crystal & symmetry & case & functional & remark & result \\
\hline
hafnium carbide & Fm-3m, cubic & Pt diffusing by the vacancy mechanism, on C's site, paired with a vacancy of C & optB86b-vdW on r2SCAN geometries & the same calculation in r2SCAN missed its lab check & Q at fixed vacancy concentration 3.74 eV \\
reaction Ni(CH2CHCH2)(Cp)* → Ni(CH2CHCH)(Cp)* + H* on Ni/Si-terminated NiSi(111) precovered with 5.2 Cl per nm² & - & 1.16 nm² cell & harmonic transition-state theory on r2SCAN+rVV10//rev-vdW-DF2 & the same calculation in rev-vdW-DF2 missed its lab check on clean surfaces' barriers; the layer rearranges into a higher form than its reference, and a lower one may exist; the search may have missed a lower arrangement of the layer; the barrier may be too low, as DFT didn't follow the whole path; any barrier to entering the layer is left out; may be too fast, as any rise to the separated fragments isn't counted & base-10 logarithm of the reaction probability per incident gas molecule at 300 °C, if not blocked by the layer -3.7 \\
individual Ni atom on the (0001) surface of Re & - & - & transition-state theory on RPBE with r2SCAN+rVV10's prefactor & the same calculation in r2SCAN+rVV10 missed its lab check on barriers & single-path hopping rate in the most favorable direction at 25 °C 1.1e+06 s⁻¹; single-path hopping rate in the most favorable direction at 100 °C 2.3e+07 s⁻¹; single-path hopping rate in the most favorable direction at 250 °C 7.3e+08 s⁻¹; single-path hopping rate in the most favorable direction at 400 °C 5.1e+09 s⁻¹ \\
Ga vacancy near the interface of coherently strained Al0.5Ga0.5N on GaN(0001) & - & 1.6 Å into the GaN from interface 2, the N face, (000-1), of GaN against Al0.5Ga0.5N, at a site bonded to 4 N & DFT-r2SCAN & one site in one model; the same calculation in HSE06 missed its lab check & ε(0/-1) − E_VBM, GaN 0.90 eV; ε(-1/-2) − E_VBM, GaN 1.30 eV; ε(-2/-3) − E_VBM, GaN 1.75 eV \\
vanadium aluminum carbide & P6_3/mmc, hexagonal & MAX-phase structure, in shear on (0001) along [2-1-10], other stresses relaxed & DFT-r2SCAN & - & bond distance r_V–Al (bond with the largest elongation, shear strain 0%) 2.723 angstrom; bond distance r_V–Al (bond with the largest elongation, shear strain 1.4%) 2.743 angstrom; bond distance r_V–Al (bond with the largest elongation, shear strain 3.5%) 2.779 angstrom; bond distance r_V–Al (bond with the largest elongation, shear strain 7%) 2.847 angstrom; bond distance r_V–Al (bond with the largest elongation, shear strain 10.5%) 2.931 angstrom; bond distance r_V–Al (bond with the largest elongation, shear strain 12.2%) 2.979 angstrom \\
thermal ALD of MoSi2 on Mo/Si-terminated tetragonal MoSi2(110) from Mo(N(CH3)2)4, then Si2H6 & - & doses: 10 Pa for 2 s then 100 Pa for 10 s, with 5 s purges & a mean-field microkinetic model on rev-vdW-DF2 (worse than guessing on published processes) & this model missed its lab check; growth from the precursor alone may be false; the model has no sink for the precursor's carbon, so any that stays limits growth; saturation is unsure, as dense layers rebuild the surface; no growth of MoSi2, with solid SiC favoured; that may be false, as this functional puts deposition too far uphill & net Mo deposition per ALD cycle at 100 °C 0.00 atoms/nm²; net Si deposition per ALD cycle at 100 °C 0.00 atoms/nm² \\
amorphous In-Ga mixed oxide with a molar In-to-Ga ratio of 1:2 & - & O atom (bonded to 3 In and 1 Ga; 2.96 Å from the defect) at an O vacancy holding two H (charge 0; as two H on metals; the missing O was bonded to 2 Ga; nearest metals Ga at 1.7 Å, Ga at 1.9 Å, Ga at 2.6 Å, In at 3.4 Å and In at 3.5 Å) & DFT-r2SCAN & not checked against measurements; a learned potential made the glass; includes a lasting rearrangement of the glass; with the core hole its sign may differ & O 1s binding energy shift without final-state effects, relative to the O average in the defect-free film -0.18 eV; initial-state oxygen 1s core-electron binding energy minus that of the same atom without the defect -0.04 eV \\
SiHI3* scission to SiHI2* + I* over Ni-terminated δ-phase Ni2Si (100) (lattice axes b < a < c) carrying 2.9 preadsorbed PF3 per nm² & - & 1.05 nm² cell & rev-vdW-DF2 & this method missed its lab check on clean surfaces' barriers; the layer rearranges into a higher form than its reference, and a lower one may exist & reverse barrier referenced to the products adsorbed separately 1.23 eV; transition-state energy referenced to the vapour-phase reactant -2.06 eV \\
boron nitride & F-43m, cubic & Cu-on-B substitution, charge 0, spin 1, about C2v symmetry, nucleus: Cu with 4 N at 1.79 to 1.82 Å, part of the defect and with the most spin & r2SCAN on HSE06 geometries & transition-metal guests' couplings missed their lab check; much of the isotropic part may be the PAW potential's error; the orbital term is left out, and may be large & A_iso(⁶³Cu) -152 MHz \\
TiN(111) surface with every next-layer N site occupied by NH & - & reaction N-H* + Hf(NEtMe)4 → N-Hf(NEtMe)3* + HNEtMe (first ligand exchange), 0.93 nm² cell & r2SCAN+rVV10 & this method missed its lab check on barriers; crowded by its periodic images & activation barrier relative to the adsorbed state 1.13 eV; E_TS relative to separated reactants -0.08 eV; backward barrier from the adsorbed products 0.13 eV \\
the aqueous cleavage of the Si-O bond of SiH(GeH3)2-OH (a cluster model of SiGe) by F⁻ & - & 3 further explicit waters, etchant at 1 mol/L, an alternative to the lowest path found, associative path & LC-ωPBE-D3(BJ)/SMD//B3LYP-D4 & this method missed its lab check; rough, as a constrained structure stands in for a saddle & largest free energy barrier at 25 °C measured from the reactants or any preceding minimum 97.7 kJ/mol \\
Si_2O≡Si• dangling bond with added SH, near the HfO2/Si(001) interface & - & 0.6 Å into the Si from interface 2, the lower (001) face of Si against HfO2 & DFT-r2SCAN & one site in one model; the site was built around H, so may be tight; a lower structure may be missing; the passivant also bonds to other atoms; not checked against measurements & E_bind (>0 = bound) relative to free SH•, charge 0 before and after 3.33 eV; E_b(SH) relative to the isolated SH radical, E_b > 0 if bound, E_F = E_V of Si 3.33 eV; energy released on binding a free SH radical, Fermi level at the middle of the Si band gap 3.33 eV; binding energy of SH relative to the free radical (positive = bound), Fermi energy at the Si conduction band edge 3.32 eV \\
monoclinic zirconia & - & Ta-on-Zr substitution, charge 0, spin 1/2, about C1 symmetry, nucleus: Zr with 7 O at 2.05 to 2.28 Å, 3.44 Å from the atom with the most spin & r2SCAN on HSE06 geometries & not checked against measurements & ⁹¹Zr quadrupole coupling constant C_Q -22.6 MHz \\
tetragonal P42/nmc Hf0.5Zr0.5O2 co-doped with Sc on 6.25% of cation sites and H on 3.12% of anion sites & - & stress-free, one quasi-random Hf15Zr15Sc2O62H2 cell & r2SCAN+rVV10 & - & Sc effective coordination number 6.5; mean interatomic distance from Sc to its bonded neighbors 2.144 angstrom; Hf effective coordination number 6.5; mean interatomic distance from Hf to its bonded neighbors 2.135 angstrom; Zr effective coordination number 6.8; mean interatomic distance from Zr to its bonded neighbors 2.153 angstrom \\
rhodium & Fm-3m, cubic & randomly placed Ir atoms on Rh sites, 5.8 per 100 lattice sites & r2SCAN on PBEsol geometries & - & density of states at the Fermi level 1.1 states/(eV atom) \\
gas-phase oxidative addition Ir(EtCp)(CO) + SiH2Cl2 → IrH(SiHCl2)(EtCp)(CO) & - & - & ωB97X-D3(BJ) & - & Ir Hirshfeld charge (product) 0.06 e \\
amorphous Ga-Zn mixed oxide with a molar Ga-to-Zn ratio of 1:1 & - & Ga atom (bonded to 4 O; 3.75 Å from the defect) at interstitial H (charge -1; as H on metal; nearest metals Zn at 1.6 Å, Zn at 2.2 Å, Zn at 2.4 Å, Zn at 2.8 Å and Ga at 2.8 Å) & HSE06 on r2SCAN geometries & such values missed their lab check; a learned potential made the glass; usually not the lowest form at this charge; includes a lasting rearrangement of the glass & C_Q(⁷¹Ga) -36.8 MHz \\
amorphous In-Ga oxide (In:Ga = 1:5) & - & O atom (bonded to 1 In and 2 Ga at 1.82 to 2.11 Å), defect-free, quenched sample 7 & HSE06 on r2SCAN geometries & such values missed their lab check; a learned potential made the glass & ¹⁷O quadrupole coupling C_Q (eQV_zz/h) 6.32 MHz \\
a shorted capacitor of polar (Pca21) Hf0.5Zr0.5O2 (001) between Ta-ended TaN(111) electrodes & - & 8 cation planes thick, ordered alloy, rock-salt TaN strained to fit the film, abrupt single-domain model, polarization counted from cubic fluorite, with 1/2 H added for each outermost cation at its top interface, polarized away from the top interface, at the interface that the polarization points away from & r2SCAN+rVV10 & not checked against measurements & number of contacts from film H to electrode Ta, normalized by interface area 5.0 per nm²; length of the shortest contact between hydrogen in the film and tantalum in the electrode 1.82 angstrom; average H(film)–Ta(electrode) contact distance 1.94 angstrom; number of contacts from film O to electrode Ta, normalized by interface area 22.7 per nm²; length of the shortest contact between oxygen in the film and tantalum in the electrode 2.11 angstrom; average O(film)–Ta(electrode) contact distance 2.18 angstrom \\
bilayer of PtSSe (Se-Pt-S from the bottom) on H-MoTe2 in AbA CaB stacking & - & sites lettered from the bottom, anions in capitals, strained to a common lattice & rev-vdW-DF2 & not checked against measurements & E_VBM − E_vac (top side) -5.960 eV; energy of the conduction band bottom with the top-side vacuum level set to zero -5.101 eV \\
one Ca atom on free-standing monolayer 1H-MoTe2 with one Te vacancy in the upper face & - & - & rev-vdW-DF2 on r2SCAN+rVV10 geometries & not checked against measurements; assumes that the spin changes freely & E_b(top→bottom) through the sheet, referenced to the landing site 3.82 eV; penetration barrier from below, relative to the landing site 1.90 eV \\
Ga7AlAs8 & F-43m & interstitial Ru, an ordered alloy & DD-RSH-CAM & a lower state may be missing; this method missed its lab check & q_min (lowest stable charge state) 0.00 e \\
wet-etch step in which aqueous H2O2 breaks the Sn-O bond of the SnO2 cluster model Sn(OH)F2-OSn(OH)3 while keeping its own O-O bond & - & 3 further explicit waters, etchant at 1 mol/L, a path on which the metal first binds the new group & ωB97M-V/C-PCM//B3LYP-D4 & this method missed its lab check; rough, as its top isn't a saddle; the metal has fewer neighbors than in many solids, so may react far more easily than its film; the metal may hold too few waters; ωB97M-V's barriers on metals are below measured ones; forms with a further bridge, which can be much lower, were left out & Gibbs free energy of activation ΔG‡ at 25 °C for the greatest climb from the reactants or any previously reached minimum (whether or not on the path) 71.2 kJ/mol; log10 k (Eyring, per bond, k in s⁻¹, 25 °C, 1 M etchant) 0.3 \\
α-cristobalite SiO2(101) with 4.9 single silanols per nm² & - & band of the Si-O stretch of O bonded to Hf and Si (mixed with the Hf-O stretch of O bonded to Hf and Si; one mode per cell) at the reacting site before the step O-HfCl3* + HCOOH → O-HfCl2(O2CH)* + HCl (earlier: HfCl4 binds at O-H and loses Cl as HCl), 1.6 nm² cell & DFT-PBEsol & not checked against measurements & absolute IR intensity A per cell (E-field perpendicular to the surface) 370 km/mol \\